Crystal; Space group; Case; Theory; Enthalpy of formation [eV per atom]; expt.
antimony triselenide; P21/c, #14; -; r2SCAN+D4; -0.26; Sb2Se3 (Pnma): formation enthalpy -128.7 kJ/mol (298.15 K)
GeSi5; C2, #5; -; r2SCAN+rVV10; 0.08; -
In2SeS2; Fddd, #70; -; r2SCAN; -0.69; -
Co3Ni2Te8; P-3m1, #164; -; r2SCAN; -0.16; -
SrThSb; P4/nmm; -; r2SCAN+rVV10; -0.85; -
tristrontium silicate; I4/mcm, #140; -; r2SCAN; -3.21; -
Al3Be12Mg12Si22P47; P1, #1; without spin polarization; LAK; -0.42; -
CaK4Si2S6; C2, #5; -; HSE06; -1.36; -
Ni9La15O32; P1, #1; -; r2SCAN+U; -2.90; -
Al4GaTi2Ge; C2/m, #12; -; PBEsol; -0.44; -
RuMg2Cl6; C2/m, #12; -; r2SCANh; -1.69; -
YTl3O6; Ia-3, #206; -; r2SCAN; -1.52; -